First-principles data

* GaN (gallium nitride), under biaxial strain of -2% in the (10-10) plane: PBEsol total energy per atom referenced to zero strain 12.02 meV atom⁻¹, mean in-plane stress σ∥ (positive = tensile) -8.018 GPa